Computed values

crystal & system & method & remark & result \\
\hline
an isolated pair of neutral Fe and Lu atoms & lowest electronic state found, spin-unrestricted & scalar-relativistic LDA & unlike r2SCAN's & net number of unpaired spins at a separation of 0.3 Å 1 \\
P + Cl system (two neutral atoms in free space) & lowest unrestricted SCF solution located & scalar-relativistic MP2 & unlike r2SCAN's & net number of unpaired spins at a separation of 0.4 Å 2; net number of unpaired spins at a separation of 0.45 Å 2; net number of unpaired spins at a separation of 0.5 Å 2; net number of unpaired spins at a separation of 0.6 Å 2; net number of unpaired spins at a separation of 0.7 Å 2 \\
an isolated pair of neutral Cu and La atoms & lowest electronic state found, spin-unrestricted & scalar-relativistic PBE0 & unlike r2SCAN's & net number of unpaired spins at a separation of 0.3 Å 2; net number of unpaired spins at a separation of 0.35 Å 2; net number of unpaired spins at a separation of 0.4 Å 2 \\
Rh + Pd system (two neutral atoms in free space) & lowest unrestricted SCF solution located & scalar-relativistic r2SCAN & spin-contaminated, so the true ground state's may differ & net number of unpaired spins at a separation of 0.5 Å 1; net number of unpaired spins at a separation of 0.6 Å 1; net number of unpaired spins at a separation of 0.7 Å 1; net number of unpaired spins at a separation of 0.8 Å 1 \\
Zr + Re system (two neutral atoms in free space) & lowest unrestricted SCF solution located & scalar-relativistic r2SCAN & - & net number of unpaired spins at a separation of 0.8 Å 1; net number of unpaired spins at a separation of 0.9 Å 1; net number of unpaired spins at a separation of 1 Å 1; net number of unpaired spins at a separation of 1.1 Å 1; net number of unpaired spins at a separation of 1.2 Å 1; net number of unpaired spins at a separation of 1.3 Å 1 \\
Be + V system (two neutral atoms in free space) & lowest unrestricted SCF solution located & scalar-relativistic r2SCAN & - & net number of unpaired spins at a separation of 2 Å 5 \\
Br + Cs system (two neutral atoms in free space) & lowest unrestricted SCF solution located & scalar-relativistic LDA & unlike r2SCAN's & net number of unpaired spins at a separation of 1.4 Å 0.00 \\
Rb + W system (two neutral atoms in free space) & lowest unrestricted SCF solution located & scalar-relativistic r2SCAN & - & net number of unpaired spins at a separation of 2.4 Å 5; net number of unpaired spins at a separation of 2.6 Å 5; net number of unpaired spins at a separation of 2.8 Å 5 \\
Si + Fe system (two neutral atoms in free space) & lowest unrestricted SCF solution located & scalar-relativistic r2SCAN & - & net number of unpaired spins at a separation of 0.2 Å 2; net number of unpaired spins at a separation of 0.25 Å 2; net number of unpaired spins at a separation of 0.3 Å 0.00; net number of unpaired spins at a separation of 0.35 Å 0.00; net number of unpaired spins at a separation of 0.4 Å 0.00; net number of unpaired spins at a separation of 0.45 Å 0.00 \\
an isolated pair of neutral K and Cd atoms & lowest electronic state found, spin-unrestricted & scalar-relativistic PBE0 & unlike r2SCAN's & net number of unpaired spins at a separation of 0.45 Å 3 \\
an isolated pair of neutral He and Rh atoms & lowest electronic state found, spin-unrestricted & scalar-relativistic r2SCAN & - & net number of unpaired spins at a separation of 0.07 Å 1; net number of unpaired spins at a separation of 0.1 Å 1; net number of unpaired spins at a separation of 0.125 Å 1; net number of unpaired spins at a separation of 0.15 Å 1; net number of unpaired spins at a separation of 0.2 Å 1; net number of unpaired spins at a separation of 0.25 Å 1 \\
Sn + I system (two neutral atoms in free space) & lowest unrestricted SCF solution located & scalar-relativistic LDA & unlike r2SCAN's & net number of unpaired spins at a separation of 0.7 Å 1 \\
Y + Pb system (two neutral atoms in free space) & lowest unrestricted SCF solution located & scalar-relativistic MP2 & unlike r2SCAN's & net number of unpaired spins at a separation of 2.4 Å 3; net number of unpaired spins at a separation of 2.6 Å 3 \\
an isolated pair of neutral Ne and Sb atoms & lowest electronic state found, spin-unrestricted & scalar-relativistic r2SCAN & - & net number of unpaired spins at a separation of 1.1 Å 1; net number of unpaired spins at a separation of 1.2 Å 1; net number of unpaired spins at a separation of 1.3 Å 1; net number of unpaired spins at a separation of 1.4 Å 1; net number of unpaired spins at a separation of 1.5 Å 1; net number of unpaired spins at a separation of 1.6 Å 1 \\
Li + Nb system (two neutral atoms in free space) & lowest unrestricted SCF solution located & scalar-relativistic r2SCAN & - & net number of unpaired spins at a separation of 1.4 Å 2; net number of unpaired spins at a separation of 1.5 Å 6; net number of unpaired spins at a separation of 1.6 Å 6; net number of unpaired spins at a separation of 1.8 Å 6; net number of unpaired spins at a separation of 2 Å 6; net number of unpaired spins at a separation of 2.2 Å 6 \\
B + Ta system (two neutral atoms in free space) & lowest unrestricted SCF solution located & scalar-relativistic Hartree-Fock & unlike r2SCAN's & net number of unpaired spins at a separation of 0.25 Å 2; net number of unpaired spins at a separation of 0.3 Å 2; net number of unpaired spins at a separation of 0.35 Å 2; net number of unpaired spins at a separation of 0.7 Å 2; net number of unpaired spins at a separation of 0.8 Å 2; net number of unpaired spins at a separation of 1.8 Å 6 \\